Simulation summary

| Compound | System | Method | Remark | Binding energy (positive if bound) relative to interstitial H 1.8 Å into the amorphous Si3N4 (Fermi level at the VBM of GaN) [eV] |
|---|---|---|---|---|
| an N dangling bond (backed by two Si) with added H near the interface of Si3N4 on the polar faces of GaN | 4.6 Å into the amorphous Si3N4 from interface 2, the N face, (000-1), of GaN against Si3N4 | HSE | one site in one model; the defect moves or rebonds away from this site; a lower structure may be missing; a form with H as a separate proton is probably lower; not checked against measurements | -1.88 |